Simulation summary

Task: estimate the binary-encounter-Bethe (BEB) theory on G0W0 levels//ωB97X-D3(BJ) result for gaseous Hf(NMe2)(OH)2 (name: (dimethylamido)dihydroxohafnium) (remark: not checked against measurements).
Answer: σ_max (total electron-impact ionization) 18.4 Å² and peak position of the electron-impact ionization cross section 74 eV

Q: What does RPBE on rescaled r2SCAN geometries give for an isolated 1.03 nm thick (100) slab of osmium monosilicide (Pm-3m) (7 atomic layers, symmetric Si termination) (remark: this method missed its lab check on elements' work functions)?
A: The Φ is 5.01 eV.

Q: What does optB88-vdW//rev-vdW-DF2 give for TiBr4 on the Al-terminated (110) surface of Al3Ti precovered with 7.1 Br/nm² (slab area 1.4 × 10⁻¹⁴ cm² per cell) (remark: the same calculation in rev-vdW-DF2 missed its lab check on clean surfaces; the surface itself rearranges; the program warned about an electronic state; the layer has a lower arrangement that the search missed; may include a further rebuilding of the surface; it binds differently on the clean surface)?
A: The adsorption energy difference from the bare surface (positive if weaker) is 1.71 eV.

Task: estimate the rev-vdW-DF2//r2SCAN+rVV10 result for the ligand transfer F* + MoO2Cl2 → Cl* + MoO2FCl, which hands Cl to a top La atom (originally bonded to 9 F) on (0001) facet of LaF3 (periodic surface cell, 1.33 nm² in area) (remark: r2SCAN+rVV10 missed its lab check on barriers; a higher saddle may lie on the way; a lower path may exist; a more strongly bound state lies off this path; other bonds change too).
Answer: overall activation energy with desorption included, taken as the largest climb from any state to a later one 1.02 eV

Task: estimate the rev-vdW-DF2 with HSE06 band edges result for a Si_{Ga} center in AlGaSb2 (P-4m2) (ordered alloy, elemental reference states for all atomic chemical potentials) (remark: not checked against measurements).
Answer: defect formation energy with EF halfway between the VBM and CBM 0.96 eV and q minimizing the formation energy E_f(q) at EF = Eg/2 above the VBM 1 e

Task: estimate the DD-r2SCAN result for the (P_{Si} + Ge_{Si}) complex in β-silicon nitride (total magnetic moment 1 μB for q = 0 and 0 μB for q = -1, metastable configuration at q = 0) (remark: one charge is never the lowest (negative U); it has rearranged away from the named sites; such values missed their lab check).
Answer: Eem for electron capture at q = 0 (vertical, if radiative) 0.23 eV, vertical photoionization energy for electron emission from charge state -1 5.47 eV, vertical PL energy, valence band hole captured by the defect at q = -1 1.48 eV and vertical excitation energy from the VBM to the defect level, initial charge state 0 6.72 eV

Q: What does binary-encounter-Bethe (BEB) theory on G0W0 levels//ωB97X-D3(BJ) give for gaseous PbS (name: lead monosulfide) (remark: not checked against measurements; too low, as an outer core shell is left out)?
A: The kiz (Maxwellian, Te = 2 eV) is 8.7e-16 m³/s, the kiz (Maxwellian, Te = 3 eV) is 5.3e-15 m³/s, the kiz (Maxwellian, Te = 5 eV) is 2.5e-14 m³/s and the kiz (Maxwellian, Te = 10 eV) is 9.6e-14 m³/s.

Task: estimate the LDA result for wz-GaN:Mg,Zr with 16.7% Mg and 16.7% Zr as percentages of all cation sites (uniform switching path through layered-hexagonal, (0001) film, ε_biax = 0%, one quasirandom Ga32Mg8Zr8N48 cell) (remark: not checked against measurements).
Answer: switching barrier Eb 326.1 meV per formula unit, energy of the switched state referenced to the as-built state, dopants staying on the same sites -1.8 meV per formula unit and Ps along c (ΔP/2) 120.6 μC cm⁻²

Task: estimate the HISS result for a Ga_{Zr} center in m-zirconium oxide (spin-polarized, total moment 3 μB at charge state +2 and 2 μB at charge state +1) (remark: the same atoms are lower as another defect; such values missed their lab check).
Answer: free-to-bound emission linewidth at 0 K (electron capture in charge state +2) 0.59 eV

Task: estimate the r²SCAN result for Ga-on-Hf substitutional defect near the amorphous HfO2/amorphous InGa3Zn2O8 heterointerface (a-HfO2 side, 1.9 Å from interface 1, site with 6 O nearest neighbors) (remark: one site in one model; involves a charge at which the stack's own anions bond to each other; not converged with the cell's size; the same calculation in HSE06 missed its lab check).
Answer: (+1/-1) charge transition level above the VBM of amorphous InGa3Zn2O8 0.92 eV

Q: What does r2SCAN+rVV10 give for the arsenic dangling bond with two Ga and one In back-bond neighbors near the interface between Al2O3 and In0.5Ga0.5As(110) (1.0 Å into the In0.5Ga0.5As from interface 1, the upper (110) face of In0.5Ga0.5As against Al2O3, total charge 0, reaction: As• + NH3 → As-NH2 + H) (remark: one path at one site in one model; the released atom ends up bonded, not free; an end point may not be fully relaxed; more than one step, with one saddle converged; not checked against measurements)?
A: The transition-state energy, ETS, with the bare neutral dangling bond and NH3 in the gas phase as the energy zero is 1.63 eV.

Q: What does r2SCAN on HSE06 geometries give for In on Hf's site next to Sc on Hf's site in monoclinic HfO2 (P21/c) (charge -1, spin 1/2, about C1 symmetry, nucleus: Hf with 7 O at 2.05 to 2.25 Å, 2.1 Å from the atom with the most spin) (remark: a lower, rearranged state exists; the isotropic part lacks core polarization)?
A: The ¹⁷⁷Hf isotropic hyperfine parameter a_iso is -18.0 MHz and the ¹⁷⁷Hf dipolar HFC A_dip (A∥ = A_iso + 2A_dip) is -0.62 MHz.